First-principles data

a-HfO2 surface after ligand exchange of 3.3 OH/nm² by Cl, starting from 6.7 OH/nm², 1.20 nm^2 surface supercell; r2SCAN+rVV10 (remark: a rebuilt layer, which a real surface needn't reach; from a provisional projection; one patch of a glass that a learned potential made); mean ICOHP for Cl-Hf pairs where the added Cl binds to 1 Hf: -4.23 eV; average covalent bond order ICOBI between Cl and Hf for newly added Cl bonded to 1 Hf: 0.68
amorphous In-Ga-Zn oxide (In:Ga:Zn = 3:1:2), In atom (bonded to 5 O at 2.09 to 2.25 Å), defect-free, quenched sample 5; LAK on r2SCAN geometries (remark: such values missed their lab check, which had only other elements; a learned potential made the glass); quadrupole coupling constant C_Q of ¹¹⁵In: 173 MHz
amorphous Si3N4 surface terminated with 4.3 NH2 and 4.3 NH per nm², etch step (*N)2SiF2 + HF(g) → (*N)SiF3 + *NH (HF breaking the Si-N back bond, with a neighbouring group of the surface as the proton's relay; once the site has reacted with 1 HF; the site also has a dative bond to *NH), at the Si that starts bonded to F at 1.64, F at 1.68, N at 1.86, N at 1.96 and N at 1.97 Å, whose 1.86 Å bond breaks, 1.16 nm² cell; transition-state theory on r2SCAN+rVV10 (remark: this method missed its lab check on barriers; its edge-sharing tetrahedra may be unusually reactive; one patch of a glass that a learned potential made; one site of one small amorphous model; the surface is metastable, as it has a lower form); log₁₀ of the barrier-crossing rate (s⁻¹ per free site) from the gas phase at 250 °C and 1 Torr: -1.1; log₁₀ of the barrier-crossing rate (s⁻¹ per free site) from the gas phase at 600 °C and 1 Torr: 0.4; log10 of the forward rate constant (s⁻¹) at 25 °C, starting from the adsorbed reactant: -10.2; log10 of the forward rate constant (s⁻¹) at 250 °C, starting from the adsorbed reactant: -0.3; log10 of the forward rate constant (s⁻¹) at 600 °C, starting from the adsorbed reactant: 4.9
combined attack of HF(aq) and H3O⁺(aq) that cleaves the Si–N bond in silicon nitride modeled as the cluster Si(NHSiH3)F2-NHSiH3, reactants plus 3 explicit H2O, preformed etchant complex conc. 1 M, associative mechanism; ωB97M-V/C-PCM//B3LYP-D4 (remark: this method missed its lab check; ωB97M-V's Si-N barriers are far below those from measured etch rates); largest free energy barrier at 25 °C measured from the reactants or any preceding minimum: 59.0 kJ mol⁻¹; log10 of the Eyring rate constant per bond (s⁻¹) at 25 °C and 1 M preassociated etchant: 2.5
zincblende silicon carbide, La atom occupying a C lattice site (La_C), off-centre La configuration with q = +3, phonon–electron scattering omitted; PBEsol (partly with r2SCAN force constants) + T-matrix and Boltzmann transport (remark: the same calculation in r2SCAN missed its lab check on dopants that give free carriers; the defect's scattering is probably a little low; may not be converged in the phonon mesh; from a small supercell, whose images affect the defect strongly); lattice thermal conductivity (LTC) with 1 × 10^17 defects/cm^3 at room temperature: 478 W/(m K); k_L (300 K, defect conc. 1e18 cm⁻³): 443 W/(m K); κ_ph (T = 300 K, n_def = 1 × 10¹⁹ cm⁻³): 308 W/(m K); lattice contribution to the thermal conductivity at room temperature with 1 × 10²⁰ defects per cm³: 119 W/(m K)
amorphous In-Ga-Zn oxide (In:Ga:Zn = 5:1:3), Zn atom (bonded to 4 O; 3.63 Å from the defect) at an O vacancy holding one H (charge +1; as H on metal; the missing O was bonded to 2 In, 1 Ga and 1 Zn; nearest metals Ga at 2.0 Å, In at 2.3 Å, In at 2.5 Å, Zn at 2.5 Å and In at 3.4 Å); r²SCAN (remark: such values missed their lab check; a learned potential made the glass); ⁶⁷Zn quadrupole coupling C_Q (eQV_zz/h): 27.6 MHz; quadrupolar asymmetry: 0.80
La interstitial in a-AlN, E_F at midgap; r²SCAN (remark: not checked against measurements; a learned potential made the glass); thermodynamically stable charge state: 1 e
bare TiN(100) versus amorphous SiO2 with 4.1 OH per nm², initial uptake of tricarbonyl(cycloheptatriene)molybdenum after the inhibitor butanal (100 Pa; a full layer wherever it stays), precursor at 10 Pa; transition-state theory on rev-vdW-DF2//r2SCAN+rVV10 (no better than guessing on published processes) (remark: this method missed its lab check on sticking probabilities; first steps on ideal surfaces, not a film's selectivity; one patch of a glass that a learned potential made; the limits are for a further step that takes 1 s or no time; the slab has a lower form; this approach missed its lab check on selectivity; uptake on SiO2 may be too low; uptake on TiN(100) may be too low); lower-bound log₁₀ uptake-rate ratio, TiN(100)/SiO2, at 150 °C: -34.9; lower-bound log₁₀ uptake-rate ratio, TiN(100)/SiO2, at 250 °C: -28.6; lower-bound log₁₀ uptake-rate ratio, TiN(100)/SiO2, at 350 °C: -24.3; upper limit of log10 of the uptake rate on TiN(100) over that on SiO2 at 150 °C: -33.1; upper limit of log10 of the uptake rate on TiN(100) over that on SiO2 at 250 °C: -24.7; upper limit of log10 of the uptake rate on TiN(100) over that on SiO2 at 350 °C: -19.0
SiH overlayer on Mo(110), cell cross-section 1.12 nm^2; optB88-vdW//rev-vdW-DF2 (remark: the surface itself rearranges); E_form per adsorbate (mean, 15.2 nm⁻², reference states SiH4(g), H2(g)): -0.71 eV
Ruddlesden-Popper form of Sr5Ti4O13, (001) film at +1% biaxial strain, space group Cmc21, the ideal Ruddlesden-Popper cell's axes a ≤ b; PBEsol on r2SCAN+rVV10 geometries (remark: this method missed its lab check; its symmetry isn't settled); electronic dielectric constant along a: 5.73; optical dielectric constant along the b axis: 5.73; clamped-ion dielectric constant in the c direction: 5.66
cubic diamond (carbon), substitutional O atom (O_C), charge -1, spin 1/2, about Cs symmetry, nucleus: C with 4 C at 1.49 to 1.55 Å, 1.49 Å from the atom with the most spin; r2SCAN on HSE06 geometries; net spin within the atom's Voronoi cell: -0.007 electrons
unsupported (010) nanosheet comprising 8 cationic layers of orthorhombic Pca21-Hf0.5Zr0.5O2, polar axis along c, alternating Hf and Zr planes, 2 H2O adsorbed per 27 Å² surface cell on each side; one-shot HSE06 on r2SCAN+rVV10 orbitals and geometries (remark: the same calculation in r2SCAN+rVV10 missed its lab check); surface energy per unit area (mean of both faces, relative to the crystal and free H2O at 0 K): -0.02 J/m²; [E(slab + n H2O) − E(bare slab) − n E(H2O)]/n: -1.539 eV
precursor complex in the gas-phase ligand metathesis of NbF5 with Al(C2H5)3 giving Nb(C2H5)F4 and Al(C2H5)2F, spin singlet; PBE0-D3(BJ)//ωB97X-D3(BJ) (remark: not checked against measurements); H − H(separated reactants) at 298 K: -36.1 kJ mol⁻¹
SiMe3(NHSiMe3) adsorbed on amorphous SiO2 with 4.1 Si-CH3 per nm², coverage 0.69 per nm², intact; r2SCAN+rVV10 (remark: one small patch, and a learned potential made the glass); closest-contact distance between adsorbate H and surface O atoms not bonded to each other: 2.33 angstrom
perovskite compound SrZrO3, (001)-oriented film under 0% biaxial strain, Pnma phase; HSE06 on r2SCAN+rVV10 geometries (remark: not checked against measurements); theoretical electronic band gap: 5.35 eV
iron–oxygen vacancy pair (Fe on the Ti site) located at the 180° (100) domain boundary in tetragonal PbTiO3, pseudomorphic to SrTiO3 in a and b, two-site defect carrying charge +1 at (0.5, 0.5, 0.5) and (0, 0.5, 0.5) in the high-symmetry nonpolar cell, 1 per 65 Å² of DW, motion in the flat-wall approximation; PBEsol on r2SCAN+rVV10 geometries (remark: not checked against measurements); clean-wall barrier for an equal wall area: 0.317 eV
Si0.5Ge0.5(100)(2×1) with one F per dimer atom, etch step (*Ge)2(*SiF)GeF → the surface without it + GeF2(g) (GeF2 leaving, with its neighbour's F), 1.22 nm^2 surface supercell; rev-vdW-DF2//r2SCAN+rVV10 (remark: not checked against measurements; for the first to leave a perfect terrace; one random arrangement of the alloy); ΔE_rxn (to adsorbed products): 2.85 eV
bare (0001) surface of α-Al2O3, surface Al atom (bonded to 3 O, and to Cl of the adsorbate; 0.5 Å above the adsorbate-free surface's top heavy atom) beside intact adsorbed BCl3, adsorbed at an areal density of 0.73/nm²; r2SCAN+rVV10 (remark: at best metastable, as a reacted form is lower; a bond of the surface opens); shortest Al–O bond: 1.69 angstrom; largest bond length d(Al–O): 1.83 angstrom; Al(surface)-Cl(adsorbate) bond distance: 2.32 angstrom
In at the Σ17 (410)[001] symmetric tilt grain boundary in fcc Cu, one solute atom per 0.79 nm²; RPBE (remark: only its sign in r2SCAN was checked against measurements); Rice-Wang embrittlement energy per solute atom, signed negative for embrittlers and positive for cohesion enhancers, solute not redistributed after cleavage: -0.04 eV
surface reaction SiH3N(C(CH3)(NCH3))(CH3)(ads) → Me-amd(ads) + SiH3(ads) on Ru(10-11), Me-amd: N,N'-dimethylacetamidinate; optB88-vdW//rev-vdW-DF2 (remark: the same calculation in rev-vdW-DF2 missed its lab check; it probably has a faster way to split; only an estimate, as no saddle converged; a reactant or product has no intact minimum); E_TS − E(gas-phase reactant): -0.65 eV
an adlayer of SiF on Si-terminated CoSi2(111), 1.12 nm² cell; rev-vdW-DF2 (remark: not checked against measurements); E_f/adsorbate (mean) at 0.9 per nm², gas references HF, SiH4 and H2: -1.73 eV; E_f/adsorbate (mean) at 3.6 per nm², gas references HF, SiH4 and H2: -1.77 eV; E_f/adsorbate (mean) at 5.4 per nm², gas references HF, SiH4 and H2: -1.74 eV; E_f/adsorbate (mean) at 8.1 per nm², gas references HF, SiH4 and H2: -1.70 eV; E_f/adsorbate (mean) at 9.0 per nm², gas references HF, SiH4 and H2: -1.61 eV; E_f/adsorbate (mean) at 9.9 per nm², gas references HF, SiH4 and H2: -1.52 eV
H/Si(100)-(2×1) at one H per dimer atom, reaction Mo(cht)(CO)3 → Mo(cht)(CO)2* + CO (Mo(cht)(CO)3 = tricarbonyl(cycloheptatriene)molybdenum), surface cell area 1.18 nm², p = 10 Pa; transition-state theory on r2SCAN+rVV10 (remark: this method missed its lab check on sticking probabilities; with estimated vibrations); Arrhenius activation energy of the reaction from the adsorbed state at 250 °C: 1.57 eV; log10 of the forward prefactor in s⁻¹ at 250 °C, with the adsorbed state as the initial state: 13.0; log10 of the surface reaction rate constant relative to the adsorbed state, k in s⁻¹, T = 250 °C: -2.1; base-10 logarithm of the reverse rate coefficient in s⁻¹ at 250 °C: 7.1; log10 of the fraction of impinging molecules that react at 250 °C: -15.6
amorphous In-Ga-Zn oxide (In:Ga:Zn = 3:1:1), 42 In atoms, defect-free, quenched sample 2; r2SCAN with semicore states (remark: such values missed their lab check, which had only other elements; a learned potential made the glass); ¹¹⁵In C_Q magnitude averaged over all sites: 224 MHz; site-averaged magnitude of the ¹¹⁵In NMR quadrupolar coupling C_Q (15 sites with 5 O in the first coordination shell): 245 MHz; site-averaged magnitude of the ¹¹⁵In NMR quadrupolar coupling C_Q (25 sites with 6 O in the first coordination shell): 214 MHz
epsilon-AuSn2, r²SCAN geometry, a < b < c setting; r2SCAN + Boltzmann transport with a constant relaxation time (remark: this method missed its lab check on Hall coefficients for a constant mean free path; the mean Hall coefficient's sign depends on the scattering that is assumed); ordinary R_H at 295 K (H ∥ a, low-field limit, negative if electron-like): 1.89 ×10⁻¹⁰ m³/C; ordinary R_H (B ∥ b, B → 0, 295 K): -1.88 ×10⁻¹⁰ m³/C; low-field ordinary Hall coeff. (295 K, B ∥ c, n-type negative): -13.7 ×10⁻¹⁰ m³/C; ordinary R_H at 295 K (low-field limit, directional average, negative if electron-like): -4.56 ×10⁻¹⁰ m³/C
wurtzite gallium nitride [P6_3mc], interstitial N (N_i), charge 0, Cs symmetry, local vibrational mode: the 3rd highest of 4, in a phonon gap; HSE06 at r2SCAN's lattice (remark: its lab check passed, but had no case like this); vibrational frequency in the harmonic approximation: 447 cm^-1
F interstitial in amorphous In-Ga-Zn-O (In:Ga:Zn = 2:1:3), fluoride when the charge is -1, F bridging Zn, Zn and In at 1.95, 1.96 and 2.60 Å respectively, Fermi level at the CB minimum, μ_F taken from ½F2; HSE06 (relaxed in HSE06) (remark: a learned potential made the glass; not checked against measurements; one site in one model); charged-state formation energy (q = -1): -2.91 eV
the reaction SiCl* → Cl* + Si* on Co(0001); rev-vdW-DF2 (remark: not checked against measurements); ΔE of reaction with adsorbates at infinite separation: -0.11 eV
alpha-As2Te3 [C2/m], Ru on As's site, on the 4i site with 6 Te neighbours at a mean 2.87 Å, in the growth that favours it most, with chemical potentials relative to the elements of -1.46 eV for Ru and -0.02 eV for As; r2SCAN+rVV10 with HSE06 band edges (remark: not checked against measurements); ΔE_f(q = 0) with the Fermi energy at the VBM: 1.12 eV; ΔE_f(q = -1) with the Fermi energy at the VBM: 1.47 eV
Al-O bond-breaking reaction in wet etching of Al silicate (cluster model [Al(OH)3-OSi(OH)3]⁻) by aqueous H3PO4, plus 3 explicit H2O, etchant conc. 1 M, route beginning with attachment of the incoming group to the metal; ωB97M-V/SMD//B3LYP-D4 (remark: this method missed its lab check; the metal has fewer neighbors than in many solids, so may react far more easily than its film; the metal may hold too few waters; ωB97M-V's barriers on metals are below measured ones; forms with a further bridge, which can be much lower, were left out); largest free energy barrier at 25 °C measured from the reactants or any preceding minimum: 44.1 kJ mol⁻¹; log10 of the reaction rate per bond in 1/s from the Eyring equation at 25 °C with 1 M etchant: 5.1
MoSe2 (2H polytype, P63/mmc) containing 5.0×10²⁰ Nb atoms per cm³ on 3.12% of its Mo lattice sites, layered bulk crystal, periodic neutral dopants, pristine r2SCAN+rVV10 cell, no SOC; r2SCAN on r2SCAN+rVV10 geometries (remark: the same calculation in HSE06 missed its lab check; the sampled k-points may miss some valleys); m*_opt (holes): 1.04 m_0; bare free-carrier plasmon energy: 0.820 eV
0°-aligned MoSe2 bilayer undergoing interlayer slip from AbA-BcB to AbA-CaC stacking, bottom-up stacking notation, uppercase anions; LDA (remark: not checked against measurements); unit-cell parameter frozen at the single-layer value: 3.244 angstrom; change in the electrostatic potential offset (upper vacuum plateau minus lower): 139.3 mV; switchable P_2D (half the absolute change in vertical dipole per area): 0.617 pC/m; sliding barrier ΔE: 20.42 meV per unit cell; areal sliding energy barrier: 2.241 meV Å⁻²; maximum interfacial shear stress between the sliding layers: 613 MPa
interstitial H in amorphous In-Zn-O with an In/Zn atomic ratio of 2/1, averaged over samples, Fermi level at E_C, chemical potential from ½H2; HSE06 (relaxed in HSE06) (remark: a learned potential made the glass; the activation energy is too high, to judge by measurements); ΔE_f(min) + ΔE_m(long-range) for charge state +1: -0.15 eV